Simulation summary

Compound & Space group & Method & Result \\
\hline
Ba$_{5}$TaN$_{5}$ & Pbcm & r2SCAN & NN Ta–N separation 1.95 Å; NN Ba–N separation 2.55 Å \\
NiPt5 & Cmmm & r2SCAN & NN Ni–Pt separation 2.61 Å; shortest Pt–Pt distance 2.70 Å \\
Cs$_{2}$ReI$_{6}$ & Fm$\bar{3}$m & r2SCAN+rVV10 & NN Re–I separation 2.74 Å; NN Cs–I separation 4.03 Å \\
RbKSnSe2S & P-1 & r2SCAN+rVV10 & NN Sn–S separation 2.35 Å; NN Sn–Se separation 2.47 Å; NN K–S separation 3.15 Å; NN Rb–S separation 3.40 Å \\
Ba$_{7}$Sr$_{2}$ & P$\bar{3}$1m & r2SCAN & NN Ba–Sr separation 4.46 Å; shortest Ba–Ba distance 4.49 Å \\
NiRh4Si2 & R-3m & r2SCAN & NN Rh–Si separation 2.40 Å; NN Ni–Rh separation 2.48 Å \\
Cs$_{4}$P$_{2}$Se$_{6}$·4H$_{2}$O & Pnnm & r2SCAN & NN H–O separation 0.97 Å; NN P–Se separation 2.18 Å; NN Cs–O separation 3.10 Å \\
Na2AgMnBr5 & Cmc21, orthorhombic & r2SCAN+U+rVV10 & NN Mn–Br separation 2.56 Å; NN Ag–Br separation 2.65 Å; NN Na–Br separation 2.95 Å \\